Computed values

Crystal & System & Method & Remark & Diffuse scattering fraction 1 - p (0 for specular scattering) & Δρ·d per surface, thick-film limit, averaged over current directions [μΩ cm nm] & Surface-scattering contribution to the resistivity–thickness product per surface, thick-film limit, current along [001] [μΩ cm nm] & Surface-scattering contribution to the resistivity–thickness product per surface, thick-film limit, current along [1-10] [μΩ cm nm] & Diffuse electron scattering cross section per defect [Å²] & Defect-induced increase in the resistivity-thickness product, scaled to a defect density of 1 nm⁻² [μΩ cm nm] \\
\hline
H-adsorbed OsAl(110) surface in the CsCl structure, 1 H atom per cell & 102 Å² surface cell & LAK + Boltzmann transport & the same calculation in r2SCAN missed its lab check on pure metals; the bare face reconstructs in this cell & 0.625 & 6.93 & 3.14 & 10.72 & 7.1 & 0.78 \\